Formula	Symmetry	System	Method	Remark	E_terrace − E_step (total energies at the most stable site of each kind, positive if the step is preferred) [eV]	Change in step energy per unit length on moving In from the terrace to the step [meV/Å]	log10 of the step-to-terrace site occupancy ratio (most stable site of each, dilute Boltzmann estimate at 25 °C)	log10 of the step-to-terrace site occupancy ratio (most stable site of each, dilute Boltzmann estimate at 200 °C)	log10 of the step-to-terrace site occupancy ratio (most stable site of each, dilute Boltzmann estimate at 400 °C)
tungsten	Im3̄m, cubic	In impurity on the (110) surface, unreconstructed vicinal (5 4 1̄) surface, steps along [11̄1], terrace width 11.6 Å, one In atom per 8.2 Å of step length	RPBE on rescaled PBEsol geometries	the same calculation in r2SCAN+rVV10 missed its lab check	0.38	-46	6.4	4.0	2.8